According to PBEsol, rock-salt SrO (Fm-3m) (-1.6% uniaxial strain along [111]) has a strain energy Es of 1.920 meV atom⁻¹ and a uniaxial tensile stress (negative in compression) of -2.130 GPa.
At the rigid-ion Morse (force field) level, theta-alumina (-1.5% [010] uniaxial strain) shows a strain energy Es of 2.011 meV atom⁻¹ and a uniaxial tensile stress (negative in compression) of -4.891 GPa.